First-principles data

| Formula | Symmetry | System | Theory | Remark | Calculated bandgap energy [eV] | experiment |
|---|---|---|---|---|---|---|
| ZnLaSi | No. 63 | - | r²SCAN | - | 0.00 | - |
| AlCoMnB2(010) slab | No. 38 | 10.1 Å thick film | HSE | - | 0.00 | - |
| AuRu4Sc5(110) slab | No. 123 | 4.5 Å thick film | r²SCAN | - | 0.00 | - |
| Rb3KCl8 | P1 | - | evGW0@r²SCAN | - | 5.75 | - |
| SnLaMg(001) slab | No. 139 | 8.2 Å thick film | r²SCAN+SOC | - | 0.00 | - |
| Ag2GeSSe2(100) slab | No. 36 | 6.1 Å thick film | HSE | - | 2.18 | - |
| iron arsenide (FeAs) | - | (001) slab, thickness of about 9 Å, with substitution of the outermost As by Sb | PBEsol+DMFT | - | 0.00 | - |
| Sn8GaTlZn6Ba4 | No. 121 | - | r²SCAN+SOC | - | 0.00 | - |
| Sn2Ti6O(0001) slab | No. 164 | 18.9 Å thick film | HSE | - | 0.00 | - |
| Y3La3PSb5 | No. 1 | - | HSE | - | 0.00 | - |
| AlNb | No. 129 | - | HSE | - | 0.00 | - |
| AuPdPtTi(100) slab | No. 119 | 5.9 Å thick film | HSE | - | 0.00 | - |
| CuRh5(110) slab | No. 123 | 5.7 Å thick film | HSE | - | 0.00 | - |
| KAgO2 | P2/m | - | DD-r²SCANH | doubtful: the step to a band edge, which was taken from another method's bands, may not hold here | 2.71 | - |
| Bi2Sb2S3Se3 | No. 26 | free-standing 2D crystal, 2L | HISS | - | 1.75 | - |
| InBi2S4I(010) slab | No. 12 | 3.9 Å thick film | DFT-LDA | - | 2.01 | - |
| CsS3 | P-1 | (010) surface, 9.1 Å film | GGA-PBEsol | - | 1.49 | - |
| MgLaSi2 | I41/amd | (110) surface, 7.6 Å film | r²SCAN | - | 0.00 | - |
| Hf2Pd2Au | Cmcm | (110) surface, 9.3 Å film | OFR2 | - | 0.00 | - |
| ZrAu3 | Pmmn | (100) surface, 9.6 Å film | HSE | - | 0.00 | - |
| Ta2Ti3C4(001) slab | No. 12 | 19.6 Å thick film | SCAN+rVV10 | - | 0.00 | - |
| zinc metatitanate (ZnTiO3) | No. 36 | (010) surface plane, 6.8 Å thick film | HSE | - | 3.97 | bulk ZnTiO3 (R-3): band gap = 3.1 eV |
| Cu4NiPt4 | - | (001) slab, ≈7-Å-thick layer, indices in the ordered crystal's lattice basis | HSE | - | 0.00 | - |
| Fe5Si(11-20) slab | No. 164 | 3.9 Å thick film | HSE | - | 0.00 | - |